antipolar orthorhombic (Pbca) Hf0.5Zr0.5O2 doped with 6.25 cat.% Y, charge-compensated by oxygen vacancies on 1.56% of the O sites, εxx = εyy = +1% referred to the polar phase's (111) plane, this phase's own lowest-energy orientation, one SQS realization, Hf15Zr15Y2O63 by HSE06 on r2SCAN+rVV10 geometries (remark: not checked against measurements) => relative energy (polar Pca2_1 film = 0) -5.1 meV per formula unit
the gas-phase dissociative ionization e⁻ + ReOCl2 → ReCl2⁺ + O + 2 e⁻ by CCSD(T)//ωB97X-D3(BJ) (remark: not checked against measurements; some of this molecule's thresholds have a large triples correction) => thermochemical onset at 0 K 15.44 eV
amorphous In-Zn-O with In:Zn = 1:2, O atom (bonded to 2 In and 1 Zn; 3.52 Å from the defect) at interstitial H (charge -1; as a hydroxyl; nearest metals Zn at 2.5 Å, Zn at 2.5 Å, In at 2.5 Å, Zn at 2.6 Å and Zn at 2.8 Å) by r2SCAN meta-GGA (remark: such values missed their lab check; a learned potential made the glass; metals trap two of the electrons, and in HSE06 such forms are almost never as stable as charge +1) => ¹⁷O quadrupole coupling constant (C_Q) 4.50 MHz, quadrupolar asymmetry parameter ηQ 0.32
gas-phase dissociative ionization e⁻ + BH2(NEt2) → BH(NEt2)⁺ + H + 2 e⁻ by PBE0-D3(BJ)//ωB97X-D3(BJ) (remark: not checked against measurements) => thermochemical onset at 0 K 10.46 eV
Ru substituted at the Ta position in non-crystalline Ir45Ta55, average over sites by RPBE on r2SCAN geometries (remark: not checked against measurements; a learned potential made the glass; only 2 sites gave a value) => substitutional energy with respect to bulk ruthenium and bulk tantalum -0.19 eV
gaseous InCl2(NH2), name: amidodichloroindium by r2SCAN-D4//ωB97X-D3(BJ) (remark: not checked against measurements) => vertical ionization potential 9.86 eV, adiabatic ionization energy (AIE) 9.21 eV, vertical first electron affinity 0.61 eV, adiabatic electron affinity 1.88 eV, anion VDE 3.01 eV
reaction Co(Me-amd)2* → Co(Me-amd)* + Me-amd* on Co/Si-terminated CoSi(100), Me-amd: N,N'-dimethylacetamidinate by optB88-vdW//rev-vdW-DF2 (remark: this method puts whole depositions too far uphill) => reaction energy for separately adsorbed reactants and products -0.17 eV
a-TiO2 with a surface OH coverage of 4.1 per nm², reaction MoOCl4 → MoOCl3* + Cl*, 10 Pa gas pressure, 1.46 nm² cell by transition-state theory on r2SCAN+rVV10 (remark: this method missed its lab check on sticking probabilities; a lower path may exist; one patch of a glass that a learned potential made; the product can fall back, so it assumes a further step that takes 1 s) => log10(r_net / s⁻¹) per site at 150 °C, competing reactions neglected 3.6, log10(r_net / s⁻¹) per site at 250 °C, competing reactions neglected 0.5, log10(r_net / s⁻¹) per site at 350 °C, competing reactions neglected -1.9, log10(r_net / s⁻¹) per site at 450 °C, competing reactions neglected -3.6
NbAs [I41md], free-standing 1.18 nm thick (001) film, 8 atomic layers, unlike faces with the top one Nb-terminated, with 8.3 Cl atoms/nm² adsorbed in an ordered layer on the top face, 300 K, current along the less conductive in-plane <100> axis by PBEsol on rescaled r2SCAN geometries (remark: not checked against measurements) => width-normalised ballistic conductance for a chemical potential shift of -0.2 eV 5.07 G₀/nm, width-normalised ballistic conductance for a chemical potential shift of -0.1 eV 4.42 G₀/nm, width-normalised ballistic conductance for a chemical potential shift of +0.1 eV 3.26 G₀/nm, width-normalised ballistic conductance for a chemical potential shift of +0.2 eV 2.03 G₀/nm
bare W(110), reaction [C4H10O3P]H* + Hf(MeCp)2Me(OMe) → [C4H10O3P]Hf(MeCp)2(OMe)* + CH4 (Hf(MeCp)2Me(OMe) = methoxo(methyl)bis(methylcyclopentadienyl)hafnium) at a full inhibitor layer of butylphosphonic acid (bound by BuPO3H2 → PC4H10O3* + ½ H2; 5.4 per nm²), less one molecule per cell,, 1.48 nm² cell, gas at 10 Pa by transition-state theory on r2SCAN+rVV10 (remark: not checked against measurements; a spectator ligand has slipped on or left its metal; the reference layer relaxed to a lower form; with estimated vibrations) => log10(r_net / s⁻¹) per site at 150 °C, competing reactions neglected -15.6, log10(r_net / s⁻¹) per site at 250 °C, competing reactions neglected -13.6, log10(r_net / s⁻¹) per site at 350 °C, competing reactions neglected -12.2
reduced-density amorphous InGaZnO4 (ρ = 5.53 g cm⁻³), In atom (bonded to 5 O; to 4 O without the defect; 2.72 Å from the defect) at an O vacancy holding one H (charge -1; as H on metal; the missing O was bonded to 4 In; nearest metals In at 1.9 Å, In at 2.0 Å, In at 2.5 Å, In at 2.7 Å and Ga at 3.6 Å) by LAK on r2SCAN geometries (remark: such values missed their lab check, which had only other elements; a learned potential made the glass; metals trap two of the electrons, and in HSE06 such forms are almost never as stable as charge +1; includes a lasting rearrangement of the glass; the sign means little, as η is near 1) => ¹¹⁵In NQCC (C_Q) 171 MHz
O-covered Mo(110) (0.50 ML, threefold sites, 2×1), surface Mo atom (bonded to 2 O and 10 Mo, and to C of the adsorbate; 1.0 Å below the adsorbate-free surface's top heavy atom) beside reacted GaEt3 (split into C4H10Ga (on O) and C2H5 (on Mo)), surface coverage 0.89 nm⁻² by PBEsol ΔSCF on r2SCAN+rVV10 geometries (remark: its lab check passed, but had no case like this; other products may be lower) => EB(Mo 3d5/2) (EF = 0, calibrated to one experimental line) 228.32 eV, Mo 3d5/2 relative binding energy (substrate line set to zero) 0.42 eV
tetragonal (P42/nmc) ZrO2 with Al on 12.5% of the cation sites and compensating vacancies on 3.12% of the O sites, with the dopants filling adjacent cation planes in turn, normal to the polar phase's a axis, stress-free, Zr28Al4O62 cell by r2SCAN+rVV10 => effective CN of Al 4.9, average length of bonds to Al 1.887 Å, effective CN of Zr 6.3, average length of bonds to Zr 2.134 Å, effective CN of O 3.1, average length of bonds to O 2.094 Å
AlN (aluminum nitride) [P6_3mc], ordered alloy with yttrium at a site fraction x = 1/6 on the aluminum sublattice, wurtzite, charge-neutral Al5YN6 supercell, space group P31m by RPBE => average lattice parameter a referred to the host unit cell 3.270 Å, average c-axis length normalized to the host unit cell 5.130 Å
monoclinic ZrO2 [P21/c], Ca on Zr's site by HSE06 hybrid DFT (remark: this charge state isn't settled) => shortest Ca–O separation, defect charge -2 2.21 Å, Ca off-site displacement, q = -2 0.06 Å
second transition state in the aqueous cleavage of the Si-N bond of Si(NH2)2F-NHSiH3 (a cluster model of silicon nitride) by NH2OH (by its O), 3 further explicit waters, etchant at 1 mol/L, associative path; at this point: H transfer by B3LYP-D4/C-PCM => internuclear distance of the scissile Si–N bond to the leaving group 1.743 Å, magnitude of the unstable-mode frequency 829 cm^-1
monoclinic HfO2 [P21/c], As on O's site, on the 4e site with 3 Hf + 1 O neighbours at a mean 2.19 Å, in the growth that favours it most, with chemical potentials relative to the elements of -0.22 eV for As and -4.67 eV for O by r2SCAN with HSE06 band edges (remark: not checked against measurements) => defect formation energy of the +3 charge state for EF at the valence band edge -3.75 eV, defect formation energy of the +2 charge state for EF at the valence band edge -1.26 eV, defect formation energy of the +1 charge state for EF at the valence band edge 1.41 eV, defect formation energy of the 0 charge state for EF at the valence band edge 4.88 eV, defect formation energy of the -1 charge state for EF at the valence band edge 8.32 eV, formation energy with the Fermi level at midgap 4.25 eV
α-alumina, B-on-Al substitution (B_Al) by HSE06 hybrid DFT (remark: a charge may not be stable; the carriers may be the host's own; a further charge may be stable) => most positive thermodynamically stable charge state 3 e
amorphous silicon oxycarbide with 9% C and no H (modelled as Si42C10O64), reaction Si-C + H2 → Si-H + H-C of one molecule with one Si-C bond, at one 1.92 Å bond picked as typical, with the attacked Si bonded to 2 O and 2 C, and the leaving C to 4 Si at angles of 100°, 110° and 113° to the bond by transition-state theory on r2SCAN+rVV10 (remark: not checked against measurements; the glass is a bond-switching model; other bonds change too; no tunnelling or back reaction) => log10(A/s⁻¹) at 900 °C (ZPE term included in A) 13.1
cubic CoSi2 (cobalt disilicide) [Fm-3m], Si self-interstitial (Si_i), with one Co atom displaced off-site by r2SCAN meta-GGA => point-defect relaxation volume from a 192-site supercell calculation 13.1 Å3, d_min(defect–Co) 2.21 Å, Q_Bader(Si), defect atom -0.36 e
dissociation of adsorbed CH3CH2I into adsorbed C2H5 and I on Co(0001) by r2SCAN+rVV10//rev-vdW-DF2 (remark: not checked against measurements) => reaction energy for separately adsorbed reactants and products -1.60 eV
superlattice of alternating (001) layers of rock-salt MgO and BeO, layer thicknesses of 1 and 1 cation planes, no external stress, P21 phase, pseudocubic a ≤ b by DFT (PBEsol) (remark: not checked against measurements; the rock-salt cell is probably only metastable) => mean Mg polar displacement ⟨ua⟩ 0.160 Å, site-averaged Mg polar displacement δb 0.000 Å, average c-axis polar displacement of magnesium atoms 0.000 Å, ionic dipole moment per unit volume from formal charges 56.8 μC/cm²
SiI4 adsorbed on bare Ge(100), with buckled dimers (p(2×2)), coverage 0.78 per nm², intact by r2SCAN+rVV10 (remark: partly dissociated, with a bond stretched by over 18%; at best metastable, as a reacted form is lower in r2SCAN+rVV10) => shortest I-Ge bond length between adsorbate and surface 2.63 Å, largest Δd(I-Si) on adsorption 0.541 Å
transition state of the gas-phase reaction Hf(CH3)2Cp2 + HOSiH2OSiH2OH → Hf(OSiH2OSiH2OH)(CH3)Cp2 + CH4, singlet path; path: proton relay through the neighboring OH; second reactant: a molecular model of a pair of neighbouring silanols; surface modeled: silica by ωB97X-D3(BJ) => length of the forming Hf–O bond 2.38 Å, Mayer bond order between the bond-forming Hf and O atoms 0.37, length of the forming H–C bond 2.37 Å, Mayer bond order between the bond-forming H and C atoms 0.05, length of the forming H–O bond 3.21 Å, Mayer bond order between the bond-forming H and O atoms 0.00
Ir(001)/P4mm-BaTiO3(001)/Ir(001) junction in short circuit, 17 cation planes thick, ending in TiO2, fcc Ir strained to fit the film, abrupt single-domain model, at the interface that the polarization points toward by r2SCAN+rVV10 (remark: not checked against measurements) => density of atomic contacts across the interface between film-side O and electrode-side Ir 12.7 per nm², d_min(O_film–Ir_electrode) 2.05 Å, avg. contact length, film O to electrode Ir 2.05 Å, density of atomic contacts across the interface between film-side Ti and electrode-side Ir 25.4 per nm², d_min(Ti_film–Ir_electrode) 2.78 Å, avg. contact length, film Ti to electrode Ir 2.78 Å
tetragonal Hf0.5Zr0.5O2 in P42/nmc with Si at 3.12% of the cation sites and uncompensated O vacancies at 1.56% of the O sites, no applied stress, one SQS realization with cell contents Zr16Hf15SiO63 by r2SCAN+rVV10 (remark: this method missed its lab check) => relative energy with respect to the ferroelectric Pca2_1 phase 9.1 meV per formula unit
gas-phase dissociative electron attachment e⁻ + WO(NMe2)2 → W(NMe2)2 + O⁻ by B2GP-PLYP-D3(BJ)//ωB97X-D3(BJ) (remark: not checked against measurements; a ground state's spin is unsure) => thermochemical onset at 0 K 6.79 eV
an interstitial O2 molecule in amorphous Ga-Zn oxide (Ga:Zn = 1:1), at a site beside a void where it rests at charge 0 as a triplet O2 molecule, with O bonded to no metal, and O bonded to no metal, Fermi level at the conduction band minimum, against O2 gas by HISS (remark: a learned potential made the glass; not checked against measurements, and a related check on crystals missed; without dispersion; one site in one model) => formation energy in charge state 0 1.03 eV, formation energy in charge state -1 -0.12 eV, formation energy in charge state -2 -1.10 eV
gas-phase dissociative ionization e⁻ + Mo(CO)4(SMe2) → Mo(CO)4 + Me2S⁺ + 2 e⁻ by ωB97M-V//ωB97X-D3(BJ) (remark: not checked against measurements) => thermochemical onset at 0 K 9.93 eV
Al + Ar system (two neutral atoms in free space), most stable electronic state found by scalar-relativistic r2SCAN => HOMO energy at 0.9 Å -2.64 eV, HOMO energy at 1 Å -2.46 eV, HOMO energy at 1.1 Å -2.36 eV, HOMO energy at 1.2 Å -2.35 eV, HOMO energy at 1.3 Å -2.40 eV, HOMO energy at 1.4 Å -2.47 eV
gas-phase DEA reaction ReS2 + e⁻ → ReS⁻ + S by B2GP-PLYP-D3(BJ)//ωB97X-D3(BJ) (remark: not checked against measurements) => thermochemical onset at 0 K 3.24 eV
amorphous SiOCN with 11 at.% H (Si40O40N18C10H14 model), reaction Si-N + HF → Si-F + H-N of one molecule with one Si-N bond, one site chosen for a low TS energy: bond length 1.73 Å, Si under attack bound to 3 O and 1 N, departing N bound to 1 H and 2 Si at 116° and 116° from the bond by r2SCAN+rVV10 (remark: the glass is a bond-switching model) => ZPE correction to the energy of the reactant complex (relative to the isolated molecule and pristine glass) 0.07 eV, ZPE correction to the reaction energy (from the gas-phase molecule and pristine glass) 0.13 eV